According to DD-PBE0 on HSE06 geometries, a Lu dopant on a Hf site in o-HfO2 in Pca21, #29 (charge 0, spin 1/2, about C1 symmetry, nucleus: Hf with 7 O at 2.03 to 2.21 Å, 2.18 Å from the atom with the most spin) (remark: a lower, rearranged state exists; the defect's images may have set the spin's place; the electron may be partly the host's own; the isotropic part lacks core polarization) has an A_iso(¹⁷⁷Hf) of -22.3 MHz and an axial part (A∥ − A_iso)/2 of the ¹⁷⁷Hf hyperfine tensor of 0.70 MHz.

According to HSE06, a Hf dopant on an Al site adjacent to an Al-site vacancy in α-Al2O3 (charge 0, spin 1, about C1 symmetry, nucleus: Hf with 6 O at 1.90 to 2.25 Å, part of the defect, 3.48 Å from the atom with the most spin) (remark: the isotropic part lacks core polarization) has an A_iso(¹⁷⁷Hf) of -0.49 MHz and an axial part (A∥ − A_iso)/2 of the ¹⁷⁷Hf hyperfine tensor of 0.04 MHz.

At the r2SCAN on HSE06 geometries level, a Hf dopant on an Al site adjacent to a Ti dopant on an Al site in wurtzite AlN (charge 0, spin 1, about C1 symmetry, nucleus: Hf with 4 N at 2.02 to 2.09 Å, part of the defect, 2.91 Å from the atom with the most spin) (remark: hardly checked against measurements for such a metal; the isotropic part lacks core polarization) shows an A_iso(¹⁷⁷Hf) of 21.6 MHz and an axial part (A∥ − A_iso)/2 of the ¹⁷⁷Hf hyperfine tensor of 10.7 MHz.

At the r2SCAN on HSE06 geometries level, a Ti dopant on a Hf site adjacent to an Y dopant on a Hf site in ordered Hf0.5Zr0.5O2 in Pc, #7 (polar orthorhombic phase, Hf and Zr in alternate (001) planes, charge 0, spin 1/2, about C1 symmetry, nucleus: Hf with 7 O at 2.09 to 2.21 Å, 2.13 Å from the atom with the most spin) (remark: hardly checked against measurements for such a metal; a lower, rearranged state exists; the isotropic part lacks core polarization) shows an A_iso(¹⁷⁷Hf) of -17.4 MHz and an axial part (A∥ − A_iso)/2 of the ¹⁷⁷Hf hyperfine tensor of -0.47 MHz.

At the HSE06 level, a Si antisite on the Hf site adjacent to an O-site vacancy in hafnon (HfO4Si) (charge -1, spin 1/2, about C1 symmetry, nucleus: Hf with 7 O at 2.06 to 2.32 Å, 3.92 Å from the atom with the most spin) (remark: the isotropic part lacks core polarization) shows an A_iso(¹⁷⁷Hf) of 2.11 MHz and an axial part (A∥ − A_iso)/2 of the ¹⁷⁷Hf hyperfine tensor of 0.76 MHz.